| crystal | space group | case | theory | remark | result |
|---|---|---|---|---|---|
| gaseous CMe | - | name: methylcarbon | binary-encounter-Bethe (BEB) theory on G0W0 levels//ωB97X-D3(BJ) | not checked against measurements | electron energy at the ionization cross section maximum 72 eV |
| α-cristobalite SiO2(101) with 2.4 OSiMe3 and 2.4 OH per nm² | - | surface C atom (bonded to 3 H, and to Si of the adsorbate; 1.1 Å below the adsorbate-free surface's top heavy atom) beside reacted SiCl2 (turned into CH3Cl2Si (with CH3 from the slab, on Si)), coverage 0.61 per nm² | r²SCAN on r²SCAN+rVV10 geometries | one of several forms of this termination; other products may be lower | ground-state partial charge on C from Bader analysis -0.78 e; Bader charge of C with the core hole (hole charge included) -1.41 e |
| reaction Hf(HN(CH3)2)(N(CH3)2)(NH2)(Cp)* → Hf(N(CH3)2)(NH2)(Cp)* + HN(CH3)2* on Hf/N-terminated HfN(100) | - | - | RPBE//rev-vdW-DF2 | the barrier may be far too high, as the path may not begin at the reactant's lowest pose; no saddle, as the path falls straight to the products | proposed-path barrier height above the adsorbed initial state 0.04 eV |
| prereactive complex in the gas-phase abstraction reaction of Cl atoms with W(CH3)6 forming W(CH2)(CH3)5 and HCl | - | doublet spin state | ωB97X-D3(BJ) | - | entropy change from the isolated reactants at 298 K and 1 bar -112.9 J/(mol K); tungsten–chlorine interatomic distance for the additional bond joining the reactants 3.76 Å; Mayer bond order of the extra tungsten–chlorine bond connecting the two reactant fragments 0.13; carbon–chlorine interatomic distance for the additional bond joining the reactants 2.86 Å; Mayer bond order of the extra carbon–chlorine bond connecting the two reactant fragments 0.13; net Hirshfeld charge on the first reactant moiety 0.19 e |
| HfSiO4 | I41/amd, no. 141 | vanadium-for-Hf substitution, net spin moment: 1 μB for charge 0, 2 μB for charge -1 | DD-r²SCAN | such values missed their lab check | emission linewidth at 0 K for hole capture by the -1 charge state 0.53 eV |
| isolated Mn atom adsorbed at the B-type ledge of Pt(111) (triangular microfacet geometry) | - | - | DFT-PBEsol | - | E(step foot) − E(terrace) -0.772 eV |
| CH2NC/RuAl(110) with mixed Al/Ru termination | - | - | r²SCAN+rVV10//rev-vdW-DF2 | the same calculation in rev-vdW-DF2 missed its lab check; the slab's lower magnetic state isn't used | ΔEf (vs. CH4(g), NH3(g), H2(g)) 3.15 eV |
| C diffusion along the coincidence interface of Ru(0001) with β-Si3N4(0001) | - | coincidence-site match of 25:3 surface cells, θ = 30°, Si3N4 strain 2.6%, 2.6% | RPBE | the same calculation in r2SCAN missed its lab check; an idealized interface | activation enthalpy of diffusion in the [2-1-10] direction, including any defect formation enthalpy 1.50 eV; activation enthalpy of diffusion in the [01-10] direction, including any defect formation enthalpy 1.50 eV; activation energy in the easiest direction minus the bulk value 0.11 eV; difference between grain-boundary and bulk activation energies plus segregation energy (lowest-barrier direction) -1.06 eV |
| gas-phase formation of ScH2Cl and SiH3Cl from ScHCl2 and SiH4 via ligand exchange | - | - | ωB97M-V//ωB97X-D3(BJ) | not checked against measurements | enthalpy of reaction at 298 K 136.0 kJ/mol; Gibbs free energy of the products relative to the reactants at 100 °C and 1 bar 131.5 kJ/mol; Gibbs free energy of the products relative to the reactants at 200 °C and 1 bar 130.0 kJ/mol; Gibbs free energy of the products relative to the reactants at 300 °C and 1 bar 128.4 kJ/mol; Gibbs free energy of the products relative to the reactants at 400 °C and 1 bar 126.6 kJ/mol |
| Ni(cyclo[CCHCHCHCH])(NO)* → Ni(NO)* + cyclo[CCHCHCHCH]* on Al-terminated Ni2Al3(10-11) | - | - | harmonic transition-state theory on optB88-vdW//rev-vdW-DF2 | the same calculation in rev-vdW-DF2 missed its lab check on barriers; a ligand is bound by another atom than usual; the surface itself rearranges; a lower path, on which other bonds change too, may exist; a lower minimum than the products' lies just after the saddle; DFT didn't follow the whole path | log10 of the backward rate constant in site⁻¹ s⁻¹ at 300 °C and unit coverages -4.5 |
| the reaction AlH(CH3)2* → Al(CH3)2* + H* on Al-terminated NiAl(100) | - | - | optB88-vdW//rev-vdW-DF2 | this method puts whole depositions too far uphill | ΔrE for separately adsorbed species -0.13 eV |
| aqueous reaction of water with the Sc2O3 model cluster ScF2(H2O)-OSc(OH)2(H2O) that breaks the Sc–O bond | - | microsolvated by 3 additional waters, hydrolysis in pure water | ωB97M-V/SMD//B3LYP-D4 | this method missed its lab check; the metal has fewer neighbors than in many solids, so may react far more easily than its film; the metal may hold too few waters; ωB97M-V's barriers on metals are below measured ones; forms with a further bridge, which can be much lower, were left out | Gibbs free energy barrier at 25 °C (largest rise from the reactants or any preceding minimum) 50.6 kJ/mol; lg(k/s⁻¹) per bond from Eyring theory in pure H2O at 25 °C 3.9 |